Simulation summary

| formula | case | method | remark | result |
|---|---|---|---|---|
| planar-constrained hexagonal h-Al₀.₆₇Sc₀.₃₃N with 4.17% of the cations replaced by La | stress-free, one quasi-random Al30Sc16La2N48 cell | LDA | not checked against measurements | energy relative to the wurtzite phase 86.4 meV per formula unit |
| first-order saddle point on the gas-phase potential energy surface for H₂O + SiCl(OSiH₃)₃ → HCl + Si(OH)(OSiH₃)₃ | singlet path; second reactant: a molecular model of a chloride; surface modeled: silica | ωB97X-D3(BJ) | - | Si-O distance (forming bond) 1.83 Å; Si-O Mayer bond order (forming bond) 0.76 |
| fluorine-passivated α-Al₂O₃(0001) with 15.3 fluorine atoms per nm² | ligand transfer F* + Hacac → acac* + HF, which hands acac to a top Al atom (originally bonded to 3 O and 3 F), 1.37 nm² cell | rev-vdW-DF2//r²SCAN+rVV10 | r2SCAN+rVV10 missed its lab check on barriers; a higher saddle may lie on the way; a lower path may exist; a surface atom is also pulled from its site; the saddle may be that of another motion | activation barrier (from the adsorbed state) 1.91 eV; transition-state energy (relative to the separated reactants) 1.51 eV; reverse barrier (from the adsorbed products) 0.02 eV |
| amorphous In-Ga-Zn-O (In:Ga:Zn = 3:1:2) | O atom (bonded to 3 In; 2.94 Å from the defect) at interstitial H (charge +1; as a hydroxyl; nearest metals In at 2.6 Å, In at 2.7 Å, Ga at 2.9 Å, In at 3.0 Å and Ga at 3.1 Å) | r2SCAN | not checked against measurements; a learned potential made the glass; without the cell's charged background, about 0.2 eV higher per unit of positive charge; with the core hole its sign may differ | initial-state O 1s binding-energy shift (relative to its element's mean in the defect-free film) -0.04 eV; initial-state O 1s binding-energy shift (relative to the same atom without the defect) 0.04 eV |
| gas-phase conversion of AlH(CH₃)₂ to Al(CH₃O)(CH₃)₂ via protonolysis by CH₃OH with release of H₂ | - | ωB97M-V//ωB97X-D3(BJ) | - | reaction enthalpy at 298 K -132.1 kJ/mol; Gibbs energy of reaction at 100 °C and 1 bar -117.0 kJ/mol; Gibbs energy of reaction at 200 °C and 1 bar -112.9 kJ/mol; Gibbs energy of reaction at 300 °C and 1 bar -109.1 kJ/mol; Gibbs energy of reaction at 400 °C and 1 bar -105.5 kJ/mol |
| polar o-HfO₂ with 12.5% of the cations replaced by Ti | (111) film at +2% biaxial strain, one quasi-random Hf28Ti4O64 cell, single domain, axis 1 the long one and 3 along the polarization as counted from fluorite | LDA | not checked against measurements | elastic constant C44 81 GPa; elastic constant C55 62 GPa; elastic constant C66 117 GPa |
| bare W(110) | reaction Ru(EtCp)2 → C14H17Ru* + H* (by C-H scission; Ru(EtCp)2 = bis(ethylcyclopentadienyl)ruthenium) at a full inhibitor layer of ethanol (bound by EtOH → C2H5O* + ½ H2; 6.7 per nm²), 1.48 nm² cell | r²SCAN+rVV10 | an unconfirmed saddle | Bader charge of the reacting C atom at the transition state -0.23 e; Bader charge of the reacting H atom at the transition state -0.19 e |
| gaseous CHF2Cl⁺ | doublet, cation of: chlorodifluoromethane | ωB97X-D3(BJ) | - | Hirshfeld charge on the C atom 0.37 e; Hirshfeld charge on the H atom 0.16 e; Hirshfeld charge on each F atom 0.09 e; Hirshfeld charge on the Cl atom 0.29 e; Hirshfeld spin population on the C atom 0.00; Hirshfeld spin population on the H atom 0.00 |